First-principles data

Within hybrid DFT (HSE06), ordered Cd0.5Zn0.5Te0.25Se0.75 (C2) is found to have a calculated minimum direct energy gap of 1.78 eV and a calculated E_g^SOC of 1.61 eV. Within RPBE, the (150) surface of FeSiB (Cmcm) is found to have an E_ads(N) from RPBE of -0.86 eV. Within DFT (r2SCAN), ZnSc2S4 (Fd-3m) is found to have a clamped-ion permittivity ε_∞ computed with the r2SCAN functional of 6.79. Within r2SCAN, against HSE06's band edges, Li in an interstitial position in Zn3BeS4 (R3m) is found to have a donor level below the CBM of 0.65 eV, an acceptor level position above E_v of 3.17 eV and a trap depth of the deepest defect level, relative to the nearest band edge of 0.65 eV. Within r2SCAN+rVV10, Sc2GeTe4(40-1) (C2/m) is found to have a specific surface energy of 0.37 J m⁻². Within DFT (r2SCAN), Ca7ZnF16(331) (Fm-3m) is found to have a specific surface energy of 0.59 J m⁻². Within SCAN, HfSiO4 (I41/amd) is found to have a total magnetic moment per atom of 0.00 μ_B/atom. Cu2In2SeS3 (C2) was studied in DFT (r2SCAN), where its formation energy per atom equals -0.62 eV atom⁻¹.